We ran PET-OMat-S (machine-learned potential) on the (010) surface of Si2GeN4 (P21/m) (7.5 Å film) and found that its surface energy is 2.41 J/m2.
When a (100) slab of tetragonal Mg₃H₂Cl₄ (I4/mmm, No. 139) (14.6 Å thick) is calculated with PBE (remark: doubtful: it includes the strain energy of another functional's geometry), the surface energy is 0.11 J/m2.
When a (010) slab of orthorhombic LiBC₅ (Amm2, No. 38) (7.6 Å thick) is calculated with PBEsol+D3(BJ) (remark: doubtful: it includes the strain energy of another functional's geometry), the surface energy is 3.83 J/m2.
We ran PBEsol on the (11-20) surface of MoRu (P-6m2) (9.7 Å film) (remark: doubtful: it includes the strain energy of another functional's geometry) and found that its surface energy is 3.09 J/m2.
We ran PBE on a (11-20) slab of 1T-PtTe₂ (4.1 Å thick) (remark: doubtful: it includes the strain energy of another functional's geometry) and found that its surface energy is 0.63 J/m2.
When a (100) slab of monoclinic ZrNa₄CO₆ (C2, No. 5) (9.3 Å thick) is calculated with PET-MAD-S 1.6 (machine-learned potential), the surface energy is 0.57 J/m2.
We ran PBEsol on a (0001) slab of trigonal Pr₂O₃ (P-3m1, No. 164) (5.9 Å thick) and found that its surface energy is 0.80 J/m2.
When a (11-20) slab of rhombohedral ordered HgSe₀.₅Te₀.₅ (R3m, No. 160) (9.1 Å thick) is calculated with PBEsol (remark: doubtful: it includes the strain energy of another functional's geometry), the surface energy is 0.16 J/m2.
When a (11-20) slab of rhombohedral ordered ZnSe₀.₅Te₀.₅ (R3m, No. 160) (4.2 Å thick) is calculated with PET-MAD-S 1.6 (machine-learned potential), the surface energy is 0.30 J/m2.
We ran PET-OMAD-S (machine-learned potential) on a (010) slab of orthorhombic GaIn₂ (Fmmm, No. 69) (11.9 Å thick) (remark: doubtful) and found that its surface energy is 0.43 J/m2.
When a (100) slab of orthorhombic ordered Cd₀.₂Hg₀.₈S (Imm2, No. 44) (4.2 Å thick) is calculated with LDA (remark: doubtful: it includes the strain energy of another functional's geometry), the surface energy is 0.39 J/m2.
When the (11-20) surface of In2PAs (P3m1) (4.2 Å film) is calculated with PET-OMat-S (machine-learned potential), the surface energy is 0.39 J/m2.
We ran PBE on a (100) slab of rutile CrO₂ (P4₂/mnm, No. 136) (11.1 Å thick) and found that its surface energy is 0.90 J/m2.
We ran PBEsol on the (11-20) surface of LiGaGe (P63mc) (10.5 Å film) and found that its surface energy is 0.77 J/m2.
When a (010) slab of monoclinic Sn₂Pb₃S₅ (C2/m, No. 12) (8.8 Å thick) is calculated with r²SCAN, the surface energy is 0.29 J/m2.
We ran r2SCAN+SOC on a (010) slab of orthorhombic Nb₂Zr (Fmmm, No. 69) (9.9 Å thick) (remark: doubtful: it includes the strain energy of another functional's geometry) and found that its surface energy is 1.85 J/m2.
We ran PBE on a (11-20) slab of trigonal AlGaInAs₃ (P3m1, No. 156) (8.3 Å thick) and found that its surface energy is 0.52 J/m2.
When a (101) slab of tetragonal TaP₄ (P4/mmm, No. 123) (8.1 Å thick) is calculated with PBEsol, the surface energy is 1.01 J/m2.
When a (110) slab of Heusler Ni₂MnSb (Fm-3m, No. 225) (6.2 Å thick) is calculated with PET-OMat-S (machine-learned potential), the surface energy is 0.97 J/m2.
When the (11-20) surface of Be3ZnS2Se2 (R3m) (7.2 Å film) is calculated with WC (remark: doubtful: it includes the strain energy of another functional's geometry), the surface energy is 0.54 J/m2.
We ran PET-MAD-S 1.6 (machine-learned potential) on the (100) surface of LaAgAl3 (I4mm) (10.9 Å film) and found that its surface energy is 1.19 J/m2.
We ran PBEsol on the (001) surface of Ta2NbC3 (Immm) (4.7 Å film) and found that its surface energy is 3.83 J/m2.
We ran PBE on a (11-20) slab of rhombohedral ReIrLi₂O₆ (R-3, No. 148) (10.3 Å thick) and found that its surface energy is 1.16 J/m2.
When the (11-20) surface of BeZnO2 (P3m1) (5.9 Å film) is calculated with rSCAN (remark: doubtful: it includes the strain energy of another functional's geometry), the surface energy is 0.69 J/m2.